{"formula": "TiTa2Ge6", "sg": "C222", "case": "+1.6% uniaxial strain along [001]", "xc": "PBEsol", "atomic volume [A^3/atom]": 15.8}